With r²SCAN, we obtain for NiCo2V in P4/mmm a V-site Vzz of -0.02 ×10²¹ V/m², a Co-site Vzz of -1.70 ×10²¹ V/m², an asymmetry parameter η of the Co EFG tensor of 0.22, a Co quadrupolar coupling magnitude of 17.2 MHz, a highest NQR transition frequency for Co of 3.67 MHz and a Ni-site Vzz of -1.57 ×10²¹ V/m².